Simulation summary

[r²SCAN] (100) BiBaBS4 surface (No. 12), outermost layer S, subsurface Bi: theoretical E_g,surf = 2.34 eV